Compound	Case	Functional	Highest harmonic wavenumber [cm-1]
[Cu(H2P2O7)(H2O)5] in aqueous solution	octahedral, doublet, ligand bound by 1 phosphoryl O, protonated at phosphoryl O ×2; ligand, in any protonation state: pyrophosphate	B3LYP-D4/C-PCM with no outer waters	3840
aqueous [NbOF3(H2O)2]	distorted octahedral, singlet	B3LYP-D4/C-PCM with no outer waters	3832
[Pb(NH3)2(H2O)2]²⁺ in aqueous solution	distorted seesaw, singlet	B3LYP-D4/C-PCM with no outer waters	3829
aqueous [VO2(H2PO4)(H2O)3]	distorted octahedral, singlet, ligand bound by 1 phosphoryl O, protonated at phosphoryl O ×2; ligand, in any protonation state: phosphate	B3LYP-D4/C-PCM with no outer waters	3835
CrF2(H2O)4⁺ (aq)	octahedral, S = 3/2	B3LYP-D4/C-PCM with no outer waters	3794
[CrF2(OH)3(H2O)]²⁻ in aqueous solution	octahedral, S = 3/2	B3LYP-D4/C-PCM with no outer waters	3819
[Bi(NH3)3(H2O)3]3+ cation in aqueous media	roughly octahedral, singlet	B3LYP-D4/C-PCM with no outer waters	3823
aqueous [PtCl5(H2O)]⁻	octahedral, singlet	B3LYP-D4/C-PCM with no outer waters	3735
aqueous [Ce(C5H7O2)(OH)(H2O)5]⁺	dodecahedral, doublet, ligand bound by 2 carbonyl O; ligand, in any protonation state: acetylacetonate	B3LYP-D4/C-PCM with no outer waters	3866
aqueous [La(H2O)9]³⁺	tricapped trigonal prismatic, singlet	B3LYP-D4/C-PCM with no outer waters	3844
[RuF4(H2O)2] in aqueous solution	spin-1 octahedral complex	B3LYP-D4/C-PCM with no outer waters	3772
[AsO4]³⁻ in aqueous solution	tetrahedrally coordinated, S = 0 state	B3LYP-D4/C-PCM with no outer waters	753